First-principles data

Within DFT (r2SCAN), ordered Mg₀.₅Zn₀.₅O in R3m, rhombohedral (pressure: 4 GPa) is found to have a cell length a of 3.199 Å, a unit-cell parameter c of 15.56 Å, a density of 4.397 g/cm³, an average distance from each atom to its closest neighbor of 1.949 Å and a Zn-site bond length averaged over the 4 nearest neighbours of 1.962 Å. Au1 Cu4 Zr1 in F4̄3m, cubic (+0.8% (111) biaxial strain) was studied in PET-MAD-S 1.6 (machine-learned potential) (remark: without LO-TO splitting), where its highest phonon wavenumber at q = 0 (without LO–TO splitting) equals 330 cm-1. Fe3 P2 Ti2 in R3m, rhombohedral was studied in DFT-PBEsol, where its minimum optical phonon frequency ω_min at the Γ point (imaginary modes negative) equals 190.9 cm-1. Within DFT (r2SCAN), C2 Ge1 Ti3 in P6₃/mmc, hexagonal is found to have a cell length a of 3.091 Å, a unit-cell parameter c of 17.80 Å, a density of 5.418 g/cm³, an average distance from each atom to its closest neighbor of 2.215 Å, a smallest first-neighbour distance of carbon of 2.087 Å and a longest C–X distance (X = first-shell neighbor) of 2.197 Å. Experiment gives it a = 3.077, c = 17.76 Å (Ti3SiC2 type) and a density of 5.55 g/cm³ (theoretical density from lattice parameters). Within r²SCAN+D3(BJ), Cu1 In3 La4 in Pmm2, orthorhombic is found to have a cell volume per atom of 30 Å3/atom. ordered Mg₀.₇₅Zn₀.₂₅O in P4̄3m, cubic (pressure: 16 GPa) was studied in DFT (r2SCAN), where its average κL at room temperature equals 40.35 W m-1 K-1 and its κl,avg (300 K, no isotope scattering) equals 43.72 W m-1 K-1. Ca2NBr in R3m was studied in evGW0@PBEsol, where its calculated bandgap energy equals 3.6 eV. Within DFT-PBEsol, As2 Au1 Ba1 in Cmcm, orthorhombic is found to have a density of electronic states g(E) within roughly 0.2 eV on either side of the Fermi level of 0.355 states/eV per atom. Bi2 O6 Pb1 Sn1 in R3, rhombohedral was studied in DFT (LDA), where its cell volume per atom equals 15 Å3/atom. Within EAM (force field), Ni4 Ta1 in I4/m, tetragonal is found to have an elastic tensor component C44 of 117.0 GPa, a Poisson's ratio (Voigt–Reuss–Hill average) of 0.322, a longitudinal acoustic velocity (polycrystalline average) of 5.205 km s⁻¹, a polycrystalline transverse sound velocity of 2.667 km s⁻¹ and a Debye temperature ΘD from the average sound velocity of 392.1 K. Pd1 Si1 Te1 in F4̄3m, cubic was studied in AM05, where its bulk modulus K equals 102 GPa. Cu1 La2 Li1 Zn4 in Amm2, orthorhombic was studied in PET-MAD-S 1.6 (machine-learned potential), where its minimum optical phonon frequency ω_min at the Γ point (imaginary modes negative) equals 53.87 cm-1. Within DFT (r2SCAN), LuAlO3 in R3c (remark: doubtful: two programs disagree under PBEsol) is found to have an average κL at room temperature of 7.198 W m-1 K-1, a lattice contribution to the thermal conductivity normal to the c axis at room temperature of 6.528 W m-1 K-1, a lattice thermal conductivity in the c direction at room temperature of 8.538 W m-1 K-1 and a κl,avg (300 K, no isotope scattering) of 7.201 W m-1 K-1. Measurements on LuAlO3 (perovskite, Pnma) find a thermal conductivity of 11 W/(m K) (single crystal, undoped, approximate literature average) and a thermal conductivity of 11 W/(m K) (single crystal, 298 K, undoped, approximate average of literature data). S2 Se2 Sn1 Ti1 in P3m1, trigonal (pressure: 2 GPa) was studied in hybrid DFT (HSE06), where its calculated minimum direct energy gap equals 0.851 eV. Cl2 O1 Zn2 in P3̄m1, trigonal was studied in r²SCAN+D3(BJ), where its reciprocal of the direction-averaged inverse hole effective mass equals 1.034 m_e. Within DFT-PBEsol, ordered LaTe₀.₅S₀.₅ in P6₃/mmc, hexagonal is found to have a density of electronic states g(E) within roughly 0.2 eV on either side of the Fermi level of 0.356 states/eV per atom, a Voigt–Reuss–Hill shear modulus of 36.17 GPa, a modulus of elasticity (Hill average) of 93.14 GPa, an elastic tensor component C11 of 102.2 GPa, an elastic tensor component C12 of 49.56 GPa and an elastic tensor component C13 of 60.49 GPa. Within PET-OMat-S (machine-learned potential), Ge4 Hf1 Ni2 V1 in P4mm, tetragonal is found to have a minimum optical phonon frequency ω_min at the Γ point (imaginary modes negative) of 90.55 cm-1. Within DFT-PBEsol, Rh3CoGa2 in P2/m (remark: doubtful: it relaxed to a cell whose proportions differ from the given one's by over 8%) is found to have a net spin moment of 0.5 μB per atom. Within DFT-PBEsol, In6NP5 in P3m1 is found to have a formation enthalpy of -0.1 eV/atom. Within DFT (r2SCAN), Al1 Ca1 Hf1 Ir1 in F4̄3m, cubic is found to have a calculated minimum direct energy gap of 1.891 eV. ordered LiSr₀.₅Ca₀.₅Bi in P3̄m1, trigonal was studied in DFT-PBEsol (remark: without LO-TO splitting), where its highest phonon wavenumber at q = 0 (without LO–TO splitting) equals 364 cm-1. Within PET-MAD-S 1.6 (machine-learned potential), ordered In₀.₆Al₀.₄P₀.₆As₀.₄ in Imm2, orthorhombic (-1% (001) biaxial strain) (remark: without LO-TO splitting) is found to have a highest phonon wavenumber at q = 0 (without LO–TO splitting) of 428 cm-1. O1 P1 Y1 Zn1 in R3̄m, rhombohedral (sheared by +2.25% between the [11̄00] and [112̄0] axes) was studied in DFT (r2SCAN) (remark: without LO-TO splitting), where its highest phonon wavenumber at q = 0 (without LO–TO splitting) equals 468 cm-1. Ag2 Ba1 Si2 in I4/mmm, tetragonal (+2% (110) biaxial strain) was studied in DFT-PBEsol (remark: without LO-TO splitting), where its highest phonon wavenumber at q = 0 (without LO–TO splitting) equals 319 cm-1.